First-principles data

TaVSi2Sb2 (space group P4mm) / WC / density of states within about 0.4 eV of the Fermi level 0.306 states/eV per atom
CaMnRhAsP (space group Imm2) / PBEsol (remark: doubtful: it relaxed to a cell whose proportions differ from the given one's by over 8%) / density of states within about 0.4 eV of the Fermi level 0.552 states/eV per atom / highest zone-centre vibration of the computed cell 425.1 cm⁻¹ / energy of mixing from CaMnRhP2 and CaMnRhAs2 in the I-4m2 structure -2.269 meV/atom
In3V2NiSe6 (space group P-62m) / r2SCAN / density of states within about 0.4 eV of the Fermi level 0.466 states/eV per atom / spin polarisation near the Fermi level 54.34 % / highest zone-centre vibration of the computed cell 297.8 cm⁻¹ / largest spin moment on one atom 1.370 μB
CuAsTe (space group Pnma) / r2SCAN / density of states within about 0.4 eV of the Fermi level 0.187 states/eV per atom
V2Ru (space group C2/m) / HSE06 / density of states within about 0.4 eV of the Fermi level 0.544 states/eV per atom
VW (space group Pm-3m), (1+1) SL / PBEsol / density of states within about 0.4 eV of the Fermi level 0.868 states/eV per atom / Drude plasma energy (mean over directions) 7.885 eV / resistivity times mean free path, ρλ (mean over directions) 5.927 10⁻¹⁶ Ω m²
Ni10SnSb (space group C2/m) / r2SCAN / density of states within about 0.4 eV of the Fermi level 1.315 states/eV per atom / highest zone-centre vibration of the computed cell 284.8 cm⁻¹ / energy of mixing from Ni5Sb and Ni5Sn in the Cmmm structure 6.827 meV/atom
Pt3Pd6TlCd2 (space group C2/m) / optB88-vdW / density of states within about 0.4 eV of the Fermi level 0.822 states/eV per atom
Mg2InHf3Ir6 (space group Immm) / LDA / density of states within about 0.4 eV of the Fermi level 0.277 states/eV per atom
Al3BP3Sb (space group Pmm2), lattice parameters set to Al3BP3As values / HSE06 / density of states within about 0.4 eV of the Fermi level 0.043 states/eV per atom
G-phase MnAl12 / PBEsol / density of states within about 0.4 eV of the Fermi level 0.296 states/eV per atom
WHf3S8 (space group P-6m2) / r²SCAN+D3(BJ) / density of states within about 0.4 eV of the Fermi level 0.226 states/eV per atom
geversite (PtSb2), -0.75% biaxial strain parallel to (001) / rev-vdW-DF2 / density of states within about 0.4 eV of the Fermi level 0.198 states/eV per atom / energy relative to the unstrained cell 2.024 meV/atom / mean in-plane stress, positive in tension -1.896 GPa
AgNi4Sn (space group F-43m) / WC / density of states within about 0.4 eV of the Fermi level 1.106 states/eV per atom
Ti2PtSi2 (space group C2/m) / vdW-DF-cx / density of states within about 0.4 eV of the Fermi level 0.678 states/eV per atom
ordered Mg0.5Zn0.5Y2ScN (space group I4/mmm) / optB86b-vdW / density of states within about 0.4 eV of the Fermi level 0.699 states/eV per atom